compound & space group & case & functional & remark & result \\
\hline
a-MgSiO$_3$ & - & one Ar atom, site of lowest insertion energy in one supercell, nearest atom of the unperturbed glass 2.3 Å from its center, tightest contact Ar–O 2.86 Å & rev-vdW-DF2 on r²SCAN+rVV10 geometries & not checked against measurements; a learned potential made the glass; bonds of the glass change & solution energy (from the free gas, negative if bound) 0.31 eV \\
wurtzite AlN & P63mc & Co on Al's site, net spin 3 μB at charge -1 and 2 μB at charge -2 & HSE06 + one-dimensional multiphonon theory & such values missed their lab check badly, and real capture can be far faster & direct multiphonon capture cross-section at 300 K (electron capture at charge -1) 6.6e-20 cm²; direct multiphonon capture cross-section at 150 K (electron capture at charge -1) 7e-21 cm²; direct multiphonon capture cross-section at 450 K (electron capture at charge -1) 2.6e-19 cm²; direct multiphonon capture coefficient at 300 K (electron capture at charge -1) 1.4e-12 cm³/s; activation energy of the capture cross-section near 300 K (electron capture at charge -1) 0.09 eV \\
the reaction N2H4* → NH2NH* + H* on Mo(110) precovered with 2.9 (CH3)3CN per nm² & - & 1.75 nm² cell & r²SCAN+rVV10//rev-vdW-DF2 & the same calculation in rev-vdW-DF2 missed its lab check on clean surfaces' barriers; the clean surface's cell may differ in width & energy of the transition state less that on the clean surface, both relative to the gas 0.61 eV \\
amorphous In-Ga-Zn oxide (In:Ga:Zn = 3:1:2) & - & O atom (bonded to 3 In and 1 Zn; 2.47 Å from the defect) at interstitial H (charge -1; as H on metal; nearest metals Zn at 1.7 Å, In at 1.9 Å, In at 2.2 Å, In at 2.8 Å and In at 3.2 Å) & r2SCAN meta-GGA & not checked against measurements; a learned potential made the glass; usually not the lowest form at this charge; without the cell's charged background, about 0.2 eV higher per unit of positive charge; with the core hole its sign may differ & initial-state O 1s binding-energy shift (relative to its element's mean in the defect-free film) -0.15 eV; initial-state O 1s binding-energy shift (relative to the same atom without the defect) -0.37 eV \\
clean Si(100) (p(2×2), buckled dimers) & - & one impact of a neutral 50 eV Kr atom, θ$_i$ = 0° from the normal, aim point 0.1 Å off the topmost Si, impact parameter b = 0.10 Å (top Si) and 1.82 Å (Si, 1.4 Å deep), T$_{slab}$ = 0 K & r²SCAN molecular dynamics & one trajectory, not a mean & closest approach of the projectile to any Si atom 1.59 Å; greatest recoil energy of any of the slab's Si atoms 30.85 eV \\
HfO$_4$Si & I4$_1$/amd, tetragonal & copper at the hafnium position, charge +1, spin 2, about C1 symmetry, nucleus: O with 1 Si at 1.67 Å and 1 Hf at 2.15 Å, 2.94 Å from the atom with the most spin & HSE06 hybrid DFT & a lower, rearranged state exists & principal ¹⁷O hyperfine value (smallest in size) 16.5 MHz; principal ¹⁷O hyperfine value (middle in size) 17.3 MHz; principal ¹⁷O hyperfine value (largest in size) -70.6 MHz; core-polarization part of the isotropic ¹⁷O hyperfine coupling 24.6 MHz \\
Ga-Zn-O in the amorphous phase (Ga:Zn at. ratio 1:1) & - & O atom (bonded to 2 Ga and 1 Zn at 1.88 to 2.00 Å), sample 7, generated by quenching, no defect introduced & r²SCAN with semicore states & such values missed their lab check; a learned potential made the glass & quadrupole coupling C_Q of ¹⁷O 4.08 MHz \\
α-cristobalite SiO2(101) with 2.4 OSiMe3 and 2.4 OH per nm² & - & one impact of a neutral 25 eV Ar atom, incident along the normal, aimed at a point 0.1 Å from the highest Si atom, on a line that passes 0.87 Å from H 2.2 Å above the top and 1.28 Å from C 1.2 Å above the top, slab at 0 K & r²SCAN molecular dynamics & the total energy wasn't well conserved; one trajectory, not a mean & kinetic energy of the atoms that stay (at the run's end, after 403 fs) 3.95 eV; gain in potential energy (at the run's end, after 403 fs) 9.67 eV; energy carried off by the damping that stands for the surrounding solid (at the run's end, after 403 fs) 9.65 eV \\
monoclinic O$_2$Zr & P2$_1$/c, monoclinic & defect pair of hafnium at the zirconium position and germanium at the zirconium position, charge +1, spin 1/2, about C1 symmetry, nucleus: O with 1 Ge at 1.89 Å and 2 Zr at 2.14 to 2.28 Å, 2.63 Å from the atom with the most spin & HSE06 hybrid DFT & - & principal ¹⁷O hyperfine value (smallest in size) 3.25 MHz; principal ¹⁷O hyperfine value (middle in size) 3.57 MHz; principal ¹⁷O hyperfine value (largest in size) -15.8 MHz; core-polarization part of the isotropic ¹⁷O hyperfine coupling 5.08 MHz \\
hydroxylated hexagonal La2O3(0001), with 10.0 OH per nm² & - & C atom (in CH4AlO; bonded to 3 H and Al) of the adsorbed product of the step O-AlMe2* + H2O → O-AlMe(OH)* + CH4 (earlier: AlMe3 monomer binds at O-H and loses Me as CH4), coverage 0.83 per nm² & r²SCAN ΔSCF on r²SCAN+rVV10 geometries & not checked against measurements; one of several forms of this termination; the surface is metastable, as it has a lower form; the product may have lower forms; a little less sure, as it converged slowly & core-level C 1s binding-energy shift (relative to C bonded to 3 H and Al in gaseous AlMe3) -1.67 eV; final-state (screening) part of the C 1s shift (relative to C bonded to 3 H and Al in gaseous AlMe3) -0.93 eV \\
the gas-phase protolysis Ti(CH3)Cl3 + HN(CH3)2 → Ti(N(CH3)2)(CH3)Cl2 + HCl & - & - & ωB97M-V//ωB97X-D3(BJ) & - & Eckart tunneling factor at the highest transition state (100 °C) 1.2; Eckart tunneling factor at the highest transition state (200 °C) 1.1; Eckart tunneling factor at the highest transition state (300 °C) 1.1; Eckart tunneling factor at the highest transition state (400 °C) 1.1 \\
a-In–Ga–Zn–O with cation ratio In:Ga:Zn = 2:1:1 & - & In atom (neighbours O at 2.12, 2.15, 2.19, 2.21 and 2.38 Å; nearest metal In at 3.13 Å; 2.16 Å from the defect) at an O vacancy holding one H (charge 0; as H on metal; the missing O was bonded to 2 In and 1 Ga; nearest metals In at 1.7 Å, Ga at 2.0 Å, In at 2.2 Å, Zn at 3.8 Å and In at 3.9 Å) & LAK on r²SCAN geometries & a learned potential made the glass; it may ionize in a larger cell; this form is never the stable one in HSE06 & net s spin on the atom (in its PAW sphere) 0.064 electrons; net p spin on the atom (in its PAW sphere) 0.050 electrons; net d spin on the atom (in its PAW sphere) 0.007 electrons \\